Computed values

PET-OMat-S (machine-learned potential) run on Zr3CoNi2Ga3 [P-62m] finished: V/N = 15.7 Å³ per atom
GFN1-xTB (tight binding) run on In2Al2NP3 [Pmm2] finished: V/N = 21.1 Å³ per atom
DFT (LDA) run on Pd2In [Fd-3m] finished: V/N = 16.8 Å³ per atom
DFT-r2SCAN run on Ti6Ga2O [Fm-3m] finished: V/N = 14.8 Å³ per atom